crystal  space group  case  measured  functional  result
FeSbS  Fdd2  no spin  FeSbS (gudmundite, P21/c): density 6.72 g/cm³ (mineral, specific gravity)  GGA-PBE  mass per unit volume 6.92 g/cm^3; E_coh 3.89 eV atom⁻¹
BaFeTeO6  C222_1, No. 20  -  -  PBEsol+DMFT at 600 K, paramagnetic  largest instantaneous local magnetic moment along one axis from DMFT 4.00 Bohr magnetons; maximum single-axis long-lived local moment of the paramagnetic phase from DMFT 3.9 Bohr magnetons; paramagnetic bandgap E_g calculated with DMFT 0.9 eV
uranium tantalum nitride (UTaN3)  Pnma, No. 62  -  -  r²SCAN  mass per unit volume 12.49 g/cm^3; E_coh 6.91 eV atom⁻¹; DOS(E_F) 0.06 per eV per atom
strontium magnesium antimonide (SrMg2Sb2)  P-3m1, No. 164  -  density 4.2 g/cm³ (Al2CaSi2 type, X-ray density)  r²SCAN  mass per unit volume 4.15 g/cm^3; decomposition energy (negative if stable) -119 meV atom⁻¹; E_coh 3.00 eV atom⁻¹